Computed values

| Formula | Space group | Case | Theory | Remark | Result |
|---|---|---|---|---|---|
| tetragonal AgCuAl3 | No. 107 | - | optB88-vdW | - | atomic volume 15.6 Å³/atom |
| tetragonal HfVNi2Ge4 | No. 99 | on the lattice of HfTiNi2Ge4 | DFT-r2SCAN | doubtful: the cells may be in different spin or electronic states, so their differences needn't come from the stated change | DOS within ~0.2 eV of E_F 0.529 states/eV per atom |
| Al2BP3 | P3m1 | - | M06 | - | calculated direct band gap 2.827 eV |
| tetragonal beryllium selenide | No. 129 | - | DFT (LDA) | - | lowest optical-branch frequency at the BZ center (negative for an imaginary mode) 131.5 cm-1 |
| rhombohedral Ge4SF6 | No. 146 | at 1.5 GPa | mTASK | - | calculated direct band gap 4.604 eV |
| rhombohedral HfSeH2 | No. 160 | - | DFT-PBEsol | - | atomic volume 11.6 Å³/atom |
| tetragonal AgCu2Cl4 | No. 82 | - | DFT-r2SCAN | - | D_calc 3.823 g/cm3; average nearest-neighbor distance 2.317 angstrom; unit-cell edge length a 5.683 angstrom; lattice parameter c 10.13 angstrom; average distance from the Cl site to its 3 nearest neighbors 2.374 angstrom |
| rhombohedral Ca3La2 | No. 166 | at 8 GPa | DFT-HSE06 | - | calculated band-gap energy 0.00 eV |
| TeS | P63/mmc | - | DFT-PBEsol | - | atomic volume 22.0 Å³/atom |
| tetragonal Mg4NbS5 | No. 87 | - | DFT-HSE06 | - | atomic volume 17.1 Å³/atom |
| tetragonal KCuCl2 | No. 122 | +1.5% biaxial strain in the (001) plane, other dimensions held | DFT-PBEsol | - | lowest optical-branch frequency at the BZ center (negative for an imaginary mode) 48.58 cm-1 |
| hexagonal ZrOsSn | No. 189 | - | SevenNet-l3i5 (machine-learned potential) | without LO-TO splitting | highest Γ-point phonon frequency 248 cm-1 |
| hexagonal hafnium ditelluride | No. 186 | +1% biaxial strain in the (0001) plane | rVV10 | - | atomic volume 32.3 Å³/atom |
| rhombohedral KNa2BiBr6 | No. 146 | -0.8% biaxial strain in the (0001) plane | DFT-PBEsol | - | atomic volume 33.1 Å³/atom |
| tetragonal Hf3SnO8 | No. 121 | - | DFT-PBEsol | - | calculated direct band gap 3.788 eV |
| Sr2Pb4Sb3As | Cm | - | PET-OMAD-S (machine-learned potential) | - | heat of formation -0.45 eV atom⁻¹ |
| triclinic Ba3As2P4N8O6 | No. 2 | +2.4% uniaxial strain along [001] | r2SCAN+SOC | - | strain energy per atom 3.853 meV atom⁻¹; uniaxial stress (tension positive) 3.747 GPa |
| rhombohedral NaClF6 | No. 148 | - | PBEsol+D3(BJ) | - | Debye temperature from elastic constants 203.1 K |
| trigonal VTiSiC3 | No. 156 | +3.6% shear strain between [11-20] and [1-100] | vdW-DF3-opt1 | - | DOS within ~0.2 eV of E_F 0.435 states/eV per atom |
| tetragonal PbZnSn2Sb4 | No. 82 | at 4.5 GPa | DFT-r2SCAN | - | unit-cell edge length a 6.456 angstrom; lattice parameter c 12.60 angstrom; D_calc 6.303 g/cm3; average nearest-neighbor distance 2.680 angstrom; average distance from the Pb site to its 4 nearest neighbors 2.965 angstrom |
| SrCa3Li2 | P4mm | - | DFT-PBEsol | - | electron-phonon resistivity at 300 K 13.7 micro-ohm cm |
| Ti2V3S4Se6 | P3m1 | on the lattice of Ti2Sn3S4Se6 | DFT (LDA) | - | magnetic moment per atom 0.22 μB/atom |
| FrPtF6 | R-3m | +1% biaxial strain in the (0001) plane | DFT-HSE06 | doubtful: the cell isn't fully relaxed | atomic volume 20.8 Å³/atom |
| tetragonal Ti5Ag3 | No. 115 | - | DFT-r2SCAN | - | calculated band-gap energy 0.00 eV |